We ran r2SCAN meta-GGA on GeSi2 [P3m1] (on the lattice of SnSi2) and found that its Hill-averaged shear modulus GH is 51.90 GPa, its E_VRH is 106.2 GPa, its elastic tensor component C11 is 110.1 GPa, its elastic tensor component C12 is 3.61 GPa and its elastic tensor component C13 is -1.62 GPa.

When Ti6GaSb [P-6m2] (at 10 GPa) is calculated with r2SCAN meta-GGA, the cell volume per atom is 15.9 Å³/atom.

When Zr2N2O [P2_1/m] (-1.5% biaxial strain in the (001) plane) is calculated with PET-MAD-S 1.6 (machine-learned potential) (remark: without LO-TO splitting), the highest Γ-point phonon frequency is 682 cm^-1.

When KCd4P3 [R-3m] (-3% biaxial strain in the (0001) plane) is calculated with HSEsol, the calculated band gap Eg is 0.72 eV.

We ran PET-OMat-S (machine-learned potential) on Mg4MoN4 [P-43m] and found that its bulk modulus B0 is 129 GPa.

We ran DFT (PBE) on lithium metatantalate (LiTaO3) [C2/c] (-2% biaxial strain in the (100) plane) (remark: doubtful) and found that its direction-averaged hole mass mh (harmonic mean) is 1.899 m0.

We ran DFT (PBE) on NaLiTaNbO6 [R3] and found that its cell volume per atom is 11.7 Å³/atom.

When a nanosheet of Ga2SeS is calculated with DFT (PBEsol) (remark: doubtful), the E_vac − E_CBM is 3.72 eV.

When cubic perovskite cesium triiodogermanate is calculated with SevenNet-0+D3(BJ) (machine-learned potential), the E_form is -1.16 eV/atom.

We ran DFT (PBE) on a nanosheet of BiSbGa2Te6 (remark: doubtful) and found that its E_vac − E_CBM is 4.53 eV.

We ran DFT (PBEsol) on MoCrSi2 [P21] and found that its cell volume per atom is 13.1 Å³/atom.

When In2B2P3As [R3m] is calculated with WC, the calculated band gap Eg is 0.00 eV.